DFT results

| Compound | Symmetry | Method | Result |
|---|---|---|---|
| FeNiAu2 | P4mm | r2SCAN + SOC | orbital moment μL of Fe for spins parallel to the c axis 0.047 Bohr magnetons; orbital moment of Fe for a-axis magnetisation 0.035 Bohr magnetons |
| Nb₂Cr₃Mn | R3̄m, rhombohedral | r2SCAN + SOC | Mn orbital magnetic moment (spin quantization axis along [110]) -0.002 Bohr magnetons; m_orb(Nb) for M ∥ [1 −1 0.23] 0.006 Bohr magnetons; m_orb(Cr) for M ∥ [1 −1 0.23] -0.017 Bohr magnetons; m_orb(Mn) for M ∥ [1 −1 0.23] -0.003 Bohr magnetons |
| Li₂Cu₂IrO₆ | C2/m, monoclinic | r2SCAN + SOC | m_orb(Cu) for M ∥ [0.62 0 1] 0.043 Bohr magnetons; m_orb(Ir) for M ∥ [0.62 0 1] 0.007 Bohr magnetons; m_orb(Cu) for M ∥ [1 0 −0.31] 0.067 Bohr magnetons; m_orb(Ir) for M ∥ [1 0 −0.31] 0.019 Bohr magnetons |
| HfVTe4 | P2/m | r2SCAN + SOC | m_orb(Hf) for M ∥ [1 0 0.18] -0.010 Bohr magnetons; m_orb(V) for M ∥ [1 0 0.18] -0.019 Bohr magnetons; μ_orb of Hf (spins ∥ b) 0.006 Bohr magnetons; μ_orb of V (spins ∥ b) 0.002 Bohr magnetons |
| CrNi₂Pt | P4/mmm, tetragonal | r2SCAN + SOC | orbital moment of Cr for a-axis magnetisation 0.009 Bohr magnetons; orbital moment of Ni for a-axis magnetisation 0.013 Bohr magnetons |
| FeRuRh₆ | P4/mmm, tetragonal | r2SCAN + SOC | orbital moment of Fe for a-axis magnetisation 0.063 Bohr magnetons; orbital moment of Ru for a-axis magnetisation 0.015 Bohr magnetons; orbital moment μL of Fe for spins parallel to the c axis 0.056 Bohr magnetons; orbital moment μL of Ru for spins parallel to the c axis 0.004 Bohr magnetons |
| Hf₂Co₂In | Immm, orthorhombic | r2SCAN + SOC | μ_orb of Hf (spins ∥ b) -0.019 Bohr magnetons; orbital moment μL of Hf for spins parallel to the c axis -0.017 Bohr magnetons; orbital moment μL of Co for spins parallel to the c axis 0.069 Bohr magnetons; orbital moment μL of In for spins parallel to the c axis 0.003 Bohr magnetons |
| WNi₅Rh₂ | C2/m, monoclinic | r2SCAN + SOC | m_orb(Rh) for M ∥ [−0.97 0 1] 0.034 Bohr magnetons; m_orb(Rh) for M ∥ [0.86 0 1] 0.033 Bohr magnetons |
| LaFe₂AsN | Cmcm, orthorhombic | r2SCAN + SOC | μ_orb of Fe (spins ∥ b) 0.066 Bohr magnetons; orbital moment μL of Fe for spins parallel to the c axis 0.067 Bohr magnetons |
| FeRhGa₂ | P4/mmm, tetragonal | r2SCAN + SOC | orbital moment μL of Fe for spins parallel to the c axis 0.052 Bohr magnetons; orbital moment of Fe for a-axis magnetisation 0.049 Bohr magnetons; orbital moment of Rh for a-axis magnetisation 0.019 Bohr magnetons |
| FePd₄Ag₂ | R3̄m, rhombohedral | r2SCAN + SOC | orbital moment μL of Fe for spins parallel to the c axis 0.076 Bohr magnetons; orbital moment of Fe for a-axis magnetisation 0.046 Bohr magnetons |
| NaFeF4 | P21/c | r2SCAN + SOC | μ_orb of Fe (spins ∥ b) 0.011 Bohr magnetons; Fe orbital magnetic moment (spin quantization axis along [301]) 0.012 Bohr magnetons |
| TaFeB4 | P6/mmm | r2SCAN + SOC | orbital moment of Fe for a-axis magnetisation 0.031 Bohr magnetons; orbital moment μL of Fe for spins parallel to the c axis 0.055 Bohr magnetons |
| Ru2MnSn | P4/mmm | r2SCAN + SOC | μ_orb of Ru (spins ∥ b) 0.028 Bohr magnetons; μ_orb of Mn (spins ∥ b) 0.025 Bohr magnetons; μ_orb of Sn (spins ∥ b) 0.001 Bohr magnetons; orbital moment μL of Mn for spins parallel to the c axis 0.029 Bohr magnetons; orbital moment μL of Sn for spins parallel to the c axis 0.002 Bohr magnetons |
| CaCo₃P₂ | C2/m, monoclinic | r2SCAN + SOC | m_orb(Ca) for M ∥ [−0.77 0 1] -0.002 Bohr magnetons; m_orb(Ca) for M ∥ [0.39 0 1] -0.002 Bohr magnetons |
| TiVS₂ | Pmma, orthorhombic | r2SCAN + SOC | μ_orb of Ti (spins ∥ b) -0.020 Bohr magnetons; orbital moment of Ti for a-axis magnetisation -0.025 Bohr magnetons; orbital moment of V for a-axis magnetisation -0.022 Bohr magnetons |
| Mg₂FeRh₃ | P4/mmm, tetragonal | r2SCAN + SOC | orbital moment μL of Fe for spins parallel to the c axis 0.057 Bohr magnetons; orbital moment of Fe for a-axis magnetisation 0.058 Bohr magnetons |
| ScMnCoSi2 | I-4m2 | r2SCAN + SOC | orbital moment μL of Mn for spins parallel to the c axis 0.019 Bohr magnetons; orbital moment μL of Co for spins parallel to the c axis 0.019 Bohr magnetons; orbital moment of Mn for a-axis magnetisation 0.021 Bohr magnetons |
| Ti₂CoIr₉ | P4/mmm, tetragonal | r2SCAN + SOC | orbital moment μL of Co for spins parallel to the c axis 0.082 Bohr magnetons; orbital moment of Co for a-axis magnetisation 0.088 Bohr magnetons |
| ScZr₂TiO | P4/mmm, tetragonal | r2SCAN + SOC | orbital moment of Ti for a-axis magnetisation -0.024 Bohr magnetons |
| AcMo(BO₃)₂ | R3̄, rhombohedral | r2SCAN + SOC | orbital moment μL of Mo for spins parallel to the c axis -0.059 Bohr magnetons; orbital moment of Mo for a-axis magnetisation -0.066 Bohr magnetons |
| Mn₂Pd₃Au₃ | Immm, orthorhombic | r2SCAN + SOC | orbital moment μL of Mn for spins parallel to the c axis -0.001 Bohr magnetons; μ_orb of Mn (spins ∥ b) 0.006 Bohr magnetons |
| GaCr₃VSe₈ | R3m, rhombohedral | r2SCAN + SOC | orbital moment μL of Cr for spins parallel to the c axis -0.002 Bohr magnetons; orbital moment of Cr for a-axis magnetisation -0.004 Bohr magnetons |
| FeNi₃B₂ | Fmm2, orthorhombic | r2SCAN + SOC | μ_orb of Fe (spins ∥ b) 0.040 Bohr magnetons; orbital moment μL of Fe for spins parallel to the c axis 0.035 Bohr magnetons |
| Ta2Fe7 | Fmmm | r2SCAN + SOC | orbital moment μL of Ta for spins parallel to the c axis -0.017 Bohr magnetons; μ_orb of Ta (spins ∥ b) -0.026 Bohr magnetons |
| Cu₂MgCr₄S₈ | R3̄m, rhombohedral | r2SCAN + SOC | m_orb(Cu) for M ∥ [0.48 1 0] 0.005 Bohr magnetons |
| FePd₂Pt₅ | I4/mmm, tetragonal | r2SCAN + SOC | orbital moment μL of Fe for spins parallel to the c axis 0.071 Bohr magnetons; orbital moment μL of Pd for spins parallel to the c axis 0.025 Bohr magnetons; orbital moment of Fe for a-axis magnetisation 0.069 Bohr magnetons; orbital moment of Pd for a-axis magnetisation 0.003 Bohr magnetons |
| MnTeSe₄ | P2/m, monoclinic | r2SCAN + SOC | m_orb(Mn) for M ∥ [1 0 −0.38] 0.039 Bohr magnetons |
| CaFeInO4 | Cmcm | r2SCAN + SOC | m_orb(Fe) for M ∥ [0 1 0.03] 0.016 Bohr magnetons; orbital moment of Fe for a-axis magnetisation 0.014 Bohr magnetons |
| Ti₂MnCo₃ | P3̄m1, trigonal | r2SCAN + SOC | orbital moment μL of Mn for spins parallel to the c axis 0.014 Bohr magnetons; orbital moment of Mn for a-axis magnetisation 0.014 Bohr magnetons |
| MnBr₂ | P3̄m1, trigonal | r2SCAN + SOC | orbital moment μL of Mn for spins parallel to the c axis 0.012 Bohr magnetons; orbital moment μL of Br for spins parallel to the c axis 0.002 Bohr magnetons; orbital moment of Mn for a-axis magnetisation 0.012 Bohr magnetons; orbital moment of Br for a-axis magnetisation 0.003 Bohr magnetons |
| CrFe₂Ni₉ | P4/mmm, tetragonal | r2SCAN + SOC | orbital moment μL of Cr for spins parallel to the c axis -0.005 Bohr magnetons; orbital moment μL of Fe for spins parallel to the c axis 0.051 Bohr magnetons; orbital moment of Cr for a-axis magnetisation -0.006 Bohr magnetons; orbital moment of Fe for a-axis magnetisation 0.050 Bohr magnetons |